Q: What does r2SCAN meta-GGA give for B at the Σ7 (321) symmetric tilt boundary with a [-111] tilt axis in fcc iridium (1.21 solute atoms/nm²) (remark: this method missed its lab check)?
A: The segregation energy at the most favorable segregation site, referenced to the lowest-energy bulk Ir site (negative means segregation is favorable) is -1.63 eV.